Simulation summary

Formula  Symmetry  Functional  Resistivity times mean free path along worst axis [×10⁻¹⁶ Ω m²]
RuVSe4  P1  r2SCAN+rVV10  180